Calculated properties

crystal & space group & case & method & remark & result \\
\hline
molybdenum & No. 229 & ordered alloy with Zr substituting for 1 of 16 Mo atoms, charge-neutral Mo15Zr cell with Pm-3m symmetry & RPBE & - & lattice constant a_avg expressed for the parent unit cell 3.196 Å \\
a-In–Ga–Zn–O with cation ratio In:Ga:Zn = 1:4:1 & - & O atom (bonded to 1 In and 2 Ga; 3.00 Å from the defect) at interstitial H (charge -1; as a hydroxyl; nearest metals Ga at 2.4 Å, Ga at 2.5 Å, Ga at 2.6 Å, Ga at 3.0 Å and In at 3.1 Å) & LAK on r2SCAN geometries & such values missed their lab check; a learned potential made the glass; metals trap two of the electrons, and in HSE06 such forms are almost never as stable as charge +1 & ¹⁷O C_Q 5.00 MHz \\
4H-SiC & P63mc & Si on C's site next to vanadium (V, which isn't a vacancy) on Si's site, 4H polytype, charge 0, spin 1/2, on the quasi-cubic site of C and the quasi-cubic site of Si, about C1 symmetry, nucleus: C with 3 Si at 1.86 to 1.90 Å and 1 V at 1.90 Å, 1.9 Å from the atom with the most spin & DD-PBE0 on HSE06 geometries & - & A_iso(¹³C) -15.1 MHz; dipolar ¹³C hyperfine coupling constant T (A∥ = a_iso + 2T) -1.61 MHz; Voronoi spin population of the atom -0.032 electrons \\
a-InGaZnO4 model prepared by cooling at 3 K/ps & - & O atom (bonded to 1 In, 1 Ga and 2 Zn; 3.59 Å from the defect) at an O vacancy holding one H (charge -1; as H on metal; the missing O was bonded to 2 Ga and 2 Zn; nearest metals Ga at 1.6 Å, Zn at 1.7 Å, Zn at 2.0 Å, Ga at 2.5 Å and Zn at 3.4 Å) & DFT-r2SCAN & not checked against measurements; a learned potential made the glass; it may ionize in a larger cell; metals trap two of the electrons, and in HSE06 such forms are almost never as stable as charge +1; without the cell's charged background, about 0.2 eV higher per unit of positive charge; with the core hole its sign may differ & initial-state O 1s binding energy relative to the average for oxygen in the defect-free film 0.17 eV; initial-state O 1s core-level shift (CLS) from the same atom's binding energy in the pristine structure -0.11 eV \\
CH3NH2(ads) on RuAl(110) with Al/Ru termination & - & - & r2SCAN+rVV10//rev-vdW-DF2 & the same calculation in rev-vdW-DF2 missed its lab check; the slab's lower magnetic state isn't used & energy of adsorption (negative = exothermic) -1.36 eV; energy of formation from CH4(g), NH3(g) and H2(g) -0.21 eV \\
conversion of surface-bound HCOOH to surface-bound COOH and one H adatom on Rh(211) with acac preadsorbed at an areal density of 1.7 nm⁻² & - & 1.78 nm² cell, acac: acetylacetonate & RPBE//rev-vdW-DF2 & no saddle, as the path falls straight to the products & E_max(proposed path) − E(adsorbed reactant) 0.26 eV; maximum of the proposed path's energy profile (separately adsorbed products set to zero) 1.15 eV \\
a-In–Ga–Zn–O with cation ratio In:Ga:Zn = 1:2:1 & - & O atom (bonded to 2 Ga and 2 Zn; to 2 Ga and 1 Zn without the defect; 2.58 Å from the defect) at an O vacancy holding two H (charge +2; as one H on metal and a hydroxyl; the missing O was bonded to 2 Ga and 1 Zn; nearest metals Ga at 1.7 Å, Zn at 2.1 Å, Ga at 2.9 Å, Ga at 3.1 Å and Zn at 3.3 Å) & LAK on r2SCAN geometries & such values missed their lab check; a learned potential made the glass; includes a lasting rearrangement of the glass; the sign means little, as η is near 1 & ¹⁷O C_Q 3.30 MHz \\
titanium aluminide & No. 123 & argon trapped by the titanium vacancy, V_Ti-trapped Ar, 4 Ti/8 Al coordination, V_Ti formation counted, referenced to Ar(g) and pure Ti & RPBE on rescaled r2SCAN geometries & not checked against measurements; run without spin, though r2SCAN would give the crystal moments & solution energy E_sol excluding zero-point energy 6.26 eV; solution energy including r2SCAN zero-point energy 6.28 eV \\
amorphous ternary oxide containing indium and zinc in a mole ratio of 2 to 1 & - & O atom (bonded to 4 In; 3.48 Å from the defect) at an O vacancy holding one H (charge +1; as H on metal; the missing O was bonded to 2 In and 2 Zn; nearest metals Zn at 1.8 Å, Zn at 2.0 Å, In at 2.1 Å, In at 3.0 Å and In at 3.7 Å) & LAK on r2SCAN geometries & such values missed their lab check; a learned potential made the glass; includes a lasting rearrangement of the glass & ¹⁷O C_Q 1.52 MHz \\
ordered Ga0.25Al0.75P & No. 215 & Pt_Al, ordered alloy & DFT-r2SCAN & the spin is unsure & unpaired electron number in the q = +2 state 1; unpaired electron number in the q = -2 state 1; local magnetic moment on the Pt atom in charge state +2, within its PAW sphere 0.25 μB; local magnetic moment on the Pt atom in charge state -2, within its PAW sphere 0.34 μB \\
reaction of Si(OH)3-OPO(OH)2 (cluster model of phosphosilicate glass) with water, assisted by H3PO4, that cleaves the Si-O bond in aqueous solution & - & microsolvated by 3 extra waters, 1 mol/L etchant, associative route & PBE0-D3(BJ)/SMD//B3LYP-D4 & this method missed its lab check & relative Gibbs energy of the pre-reactive complex (25 °C, separated reactants as zero) -28.4 kJ/mol; ΔGPC relative to isolated reactants (T = 25 °C) -19.7 kJ/mol \\
5-layer stack of InSe in AbbA BccB CaaC BccB AbbA stacking & - & stacking listed bottom to top, anions in uppercase & rev-vdW-DF2 with spin-orbit coupling & not checked against measurements & atom-averaged electrostatic potential of layer 2 minus that of layer 1 (counting from the bottom) 12.4 mV; atom-averaged electrostatic potential of layer 3 minus that of layer 2 (counting from the bottom) -7.3 mV; atom-averaged electrostatic potential of layer 4 minus that of layer 3 (counting from the bottom) 7.3 mV; atom-averaged electrostatic potential of layer 5 minus that of layer 4 (counting from the bottom) -12.4 mV \\
the reactant complex of the gas-phase ligand exchange SiBr4 + Al(C2H5)3 → SiBr3CH2CH3 + Al(C2H5)2Br & - & singlet & PW6B95-D3(BJ)//ωB97X-D3(BJ) & not checked against measurements & enthalpy at 298 K with respect to the infinitely separated reactants -32.0 kJ/mol \\
reaction Si2H6* → SiH3SiH2* + H* on Si-terminated PtSi(011) (axes b < a < c) precovered with 4.4 PF3 per nm² & - & cell cross-section 1.58 nm^2 & harmonic transition-state theory on optB88-vdW//rev-vdW-DF2 & the same calculation in rev-vdW-DF2 missed its lab check on clean surfaces' barriers; the layer has a lower arrangement that the search missed; the barrier may be too high, as the path starts above the reactants' lowest state; counts from the reactant's rearranged layer; the top may be too high, as its layer is in a higher form than the reactant's; the search may have missed a lower arrangement of the layer & log10 of the reactive sticking probability at 300 °C, assuming no blocking by the layer -12.8 \\
reaction Ru(C6H6)(tmm)* + O* → Ru(CH2C(CH)CH2)(C6H6)* + OH* on Ru(0001) precovered with 10.1 O per nm² & - & 1.59 nm² cell, tmm: trimethylenemethane & RPBE//rev-vdW-DF2 & the clean surface's cell may differ in width & change in transition-state energy from the clean surface, with both energies relative to the gas 1.18 eV \\
polar Pca2₁ phase of ZrO2 with 6.25 cat.% Ga and compensating vacancies on 1.56% of O sites & - & Zr30Ga2O63 SQS supercell, one configuration, matched to the polar phase's (001) plane at +3% biaxial strain, own lowest-energy orientation & r2SCAN+rVV10 & - & volume/cation 34.96 Å^3; (σxx + σyy)/2 with z along the plane normal, tensile positive 8.0 GPa \\
HF2⁻ attack on Si(OH)3-OH in aqueous solution with Si–O bond cleavage & - & microsolvated by 4 extra waters, 1 mol/L etchant, associative route & DLPNO-CCSD(T)/CBS//B3LYP-D4 plus ωB97M-V/SMD solvation & this method missed its lab check; in ωB97M-V/SMD it lies below a neighboring minimum, so is no barrier from that side & Gibbs energy ΔG of transition state 2 (transfer of hydrogen) relative to the infinitely separated reactants at 25 °C 30.9 kJ/mol \\
β-Si3N4 (0001) covered by 6.0 F and 6.0 NH per square nanometre & - & Ta atom (bonded to 5 Cl, and to F of the surface) of intact adsorbed TaCl5, adsorbed at an areal density of 0.67/nm² & PBEsol ΔSCF on r2SCAN+rVV10 geometries & its lab check passed, but had no case like this; its calibration, in a metal, may not carry over; less sure, as electrons probably drifted into a level that the hole pulls down; less sure for a transition metal in a compound & Ta 4f7/2 core-level binding energy (CLBE, from the surface's pre-adsorption vacuum level, aligned to one measured peak) 32.15 eV \\
gaseous Cr(C6H6)(CO)2⁺ & - & quartet, cation of: (benzene)dicarbonylchromium & ωB97X-D3(BJ) & - & shortest central atom–ligand distance d(Cr–C) 1.973 Å; largest Cr–C separation between centre and ligand 2.364 Å; bond angle ∠(C–Cr–C) 92 degrees; C-Cr-C6H6 angle 134 degrees \\
step in which adsorbed Hf(NH)F and adsorbed H react to give adsorbed Hf(NH) and adsorbed HF on Hf/N-terminated HfN(100) & - & - & r2SCAN+rVV10//rev-vdW-DF2 & the same calculation in rev-vdW-DF2 missed its lab check; freeing the products takes more than this barrier; the path's real top is probably higher; a lower minimum lies just before the saddle; only an estimate, as no saddle converged; a reactant or product has no intact minimum & activation barrier with respect to the separately adsorbed reactants 3.25 eV \\
wurtzite aluminum nitride & - & Ca_Al-O_N associate, charge +1, spin 1/2, about C1 symmetry, nucleus: Ca with 4 N at 2.16 to 2.86 Å and 1 O at 2.20 Å, part of the defect, 2.22 Å from the atom with the most spin & r2SCAN on HSE06 geometries & the isotropic part lacks core polarization & A_iso(⁴³Ca) -15.3 MHz; anisotropic ⁴³Ca hyperfine constant b (A∥ = a + 2b) -7.28 MHz \\
single I-for-Ti substitution 3.1 Å under the mixed Si–Ti termination of TiSi(210) & - & lattice constants b < c < a, I shifts off the site in the relaxed structure & BEEF-vdW on rescaled rev-vdW-DF2 geometries & the same calculation in rev-vdW-DF2 missed its lab check on pure metals; metastable, as a structure with a displaced host atom lies lower & E_sub (I from HI(g) − ½H2(g), Ti to Ti(s)) 5.52 eV; segregation energy ΔE_seg referenced to a like site 5.1 Å beneath the surface (negative values favour this site) -1.06 eV \\
tetragonal (P42/nmc) ZrO2 with Nd on 6.25% of the cation sites and compensating vacancies on 1.56% of the O sites & - & clamped to the polar phase's (111) plane at +2% biaxial strain, in its own lowest orientation, one quasi-random Zr30Nd2O63 cell & r2SCAN+rVV10 & the tetragonal cell is distorted, and is tetragonal only on average & ECN(Nd) 7.7; average bond length lav of Nd 2.406 Å; ECN(Zr) 6.4; average bond length lav of Zr 2.145 Å; ECN(O) 3.3; average bond length lav of O 2.156 Å \\
Si(110), with one H on each top Si atom & - & ordered monolayer of the alkene C20H40 (Si-H* + R-CH=CH2 → Si-CH2CH2R*, R = octadecyl) & rev-vdW-DF2 & not checked against measurements; a small difference, which magnifies errors & differential reaction energy per molecule from 3.19 to 4.79 molecules/nm² (negative = favorable) -2.8 eV \\